Calculated properties

WC predicts that Au4Ag4Sn [I4/mmm] has a density of states within about 0.4 eV of the Fermi level of 0.278 states/eV per atom.
HSE12s gives TaNb2WC3 [R3m] a density of states within about 0.4 eV of the Fermi level of 0.358 states/eV per atom.
r2SCAN predicts that ZrPtSi2 [Cmcm] has a density of states within about 0.4 eV of the Fermi level of 0.231 states/eV per atom.
HISS predicts that NiGaSn [F-43m] has a density of states within about 0.4 eV of the Fermi level of 0.252 states/eV per atom.